DFT results

crystal  symmetry  theory  result
CsNaCdO₂  #15  r²SCAN  hole effective mass (harmonic mean over directions) 1.594 m₀
Al₃Ga₅C₆  #6  LAK  hole effective mass (harmonic mean over directions) 0.475 m₀; median energy of optical transitions 5.996 eV